Simulation summary

GGA-PBEsol run on orthorhombic Ca1 O2 Zn1 (#62), substitutional bismuth impurity at the calcium site (Bi_Ca), 1 in every 8 substituted finished: substitutional energy = 5.85 eV
HSE run on tetragonal In3 Mg12 Pt1 (#123), substitutional cadmium impurity at the indium site (Cd_In) (site 2 of 2), 1 in every 6 substituted (remark: doubtful: it includes the strain energy of another functional's geometry) finished: substitutional energy = 0.15 eV
r²SCAN+rVV10 run on orthorhombic As3 Ni4 Y2 Zn1 (#21), substitutional gold impurity at the nickel site (Au_Ni) (site 2 of 3), 1 in every 12 substituted (remark: doubtful: it includes the strain energy of another functional's geometry) finished: substitutional energy = 1.01 eV
SCAN+rVV10 run on Cu3Au-type Ni₃Sn, substitutional silver impurity at the tin site (Ag_Sn), 1 in every 8 substituted finished: substitutional energy = 2.19 eV
r²SCAN run on RuAl2 (Fddd), Os substituting for Ru, 1 in 8 finished: substitutional energy = 0.41 eV
MACE-MPA-0 (machine-learned potential) run on A15 Ta₃Au, substitutional lutetium impurity at the gold site (Lu_Au), 1 in every 8 substituted finished: substitutional energy = 1.70 eV
HSE run on triclinic Br10 Ni1 Y6 (#2), substitutional selenium impurity at the bromine site (Se_Br) (site 4 of 5), 1 in every 20 substituted finished: substitutional energy = 0.78 eV
DFT-LDA run on Sc7AlN8 (Pmmm), P substituting for N (site 1 of 4), 1 in 16 (remark: doubtful: it includes the strain energy of another functional's geometry) finished: substitutional energy = 4.10 eV
r²SCAN+rVV10 run on tetragonal strontium titanium trioxide (#140), substitutional silver impurity at the titanium site (Ag_Ti), 1 in every 8 substituted finished: substitutional energy = 11.81 eV
HSE run on monoclinic C5 Zr6 (#12), substitutional boron impurity at the carbon site (B_C) (site 1 of 3), 1 in every 15 substituted (remark: doubtful: it includes the strain energy of another functional's geometry) finished: substitutional energy = 1.26 eV
r²SCAN run on triclinic Al11 La1 Mn1 (#2), substitutional nickel impurity at the aluminum site (Ni_Al) (next to 10 Al), 1 in every 22 substituted finished: substitutional energy = -1.61 eV
OFR2 run on B2 IrAl (#221), substitutional antimony impurity at the iridium site (Sb_Ir), 1 in every 16 substituted finished: substitutional energy = 5.21 eV
r²SCAN run on HfCoSi (Pnma), W substituting for Hf, 1 in 8 finished: substitutional energy = 1.25 eV
MS-B86bl run on monoclinic I1 Sb1 Zn1 (#15), substitutional silver impurity at the zinc site (Ag_Zn), 1 in every 10 substituted (remark: doubtful: it includes the strain energy of another functional's geometry) finished: substitutional energy = 0.55 eV
GGA-PBEsol run on rhombohedral Bi2 Ir1 Li1 O6 (#146), substitutional germanium impurity at the bismuth site (Ge_Bi) (site 2 of 2), 1 in every 6 substituted finished: substitutional energy = -0.01 eV
optPBE-vdW run on orthorhombic Cu1 Ti5 (#65), substitutional platinum impurity at the copper site (Pt_Cu), 1 in every 6 substituted (remark: doubtful: it includes the strain energy of another functional's geometry) finished: substitutional energy = -1.98 eV